monoclinic zirconia, defect pair of a C-for-O substitution and a Mg-for-Zr substitution, charge 0, spin 1, on the O site with 3 Zr at a mean 2.09 Å, about C1 symmetry, nucleus: Zr with 6 O at 2.11 to 2.20 Å and 1 C at 2.36 Å, 2.36 Å from the atom with the most spin
functional: PBEsol on HSE06 geometries
quadrupole coupling eQVzz/h of ⁹¹Zr: -42.4 MHz
net spin on the atom (in its Voronoi cell): 0.105 electrons

HZO (space group Pc), defect pair of an Al-for-Zr substitution and an Al-for-Zr substitution, polar orthorhombic phase, Hf and Zr in alternate (001) planes, charge -1, spin 1/2, about C1 symmetry, nucleus: Zr with 7 O at 2.04 to 2.32 Å, 3.55 Å from the atom with the most spin
functional: HSE06 hybrid DFT
remark: this charge is never the stable one
quadrupole coupling eQVzz/h of ⁹¹Zr: -21.2 MHz
field-gradient asymmetry η: 0.69
net spin on the atom (in its Voronoi cell): 0.001 electrons
net s spin on the atom (in its PAW sphere): -0.001 electrons